First-principles data

GeO2 (Pa-3); DFT-LDA; Poisson's ratio from the Hill-averaged bulk and shear moduli: 0.244; longitudinal wave velocity of the polycrystalline aggregate: 8.351 km s⁻¹; shear sound speed (polycrystalline): 4.860 km s⁻¹; Debye characteristic temperature from elastic data: 781.2 K; vs measured: GeO2 (amorphous): Poisson's ratio 0.21, longitudinal speed of sound 3510 m/s, or 3.51 km/s, transverse speed of sound 2.21 km/s (290 K); GeO2 (tetragonal, P42/mnm): Debye temperature 870 K